Simulation summary

crystal, space group, theory, lattice parameter a [Å], c-axis length [Å]
AlZnCu2Te4, I-42m, r2SCAN, 5.965, 12.17